Calculations on B8 magnesium telluride with r²SCAN+rVV10 yield an energy relative to the R3m phase of 28.11 meV/atom.